At the CCSD(T)//PBE0-D3(BJ) level, the gas-phase reaction CuCl(PF3) → CuCl + PF3 shows a DH_298 (bond dissociation enthalpy) of 165.0 kJ mol⁻¹.

At the B2GP-PLYP-D3(BJ)//ωB97X-D3(BJ) level, the SeI$_2$ + I⁺ + 2e⁻ channel in the electron ionization of gas-phase SeI$_3$ (remark: not checked against measurements) shows a thermodynamic threshold energy at 0 K of 10.66 eV.

According to r2SCAN+rVV10, tricarbonyl(trimethylenemethane)ruthenium adsorbed on a full inhibitor layer of (dimethylamino)trimethylsilane (bound by SiMe3(NMe2) + H* → SiC3H9* + C2H7N; 3.4 per nm²), less one molecule per cell, on a-InGaZnO$_4$ (6.9 OH/nm²) (in-plane cell area 1.16 nm²) (remark: not checked against measurements; one patch of a glass that a learned potential made; the slab has a lower form) has a non-dissociative adsorption energy (negative if bound) of -0.61 eV.

At the HSE06 level, a Cr dopant on a Ti site in anatase TiO$_2$ (I4$_1$/amd, tetragonal) (minimum-energy configuration at every charge state) (remark: not checked against measurements) shows a charge-state +1 relaxation volume, Fermi level pinned to the valence band edge of -0.9 Å³ and a relaxation volume for q = +1, E$_F$ at the CBM of -1.1 Å³.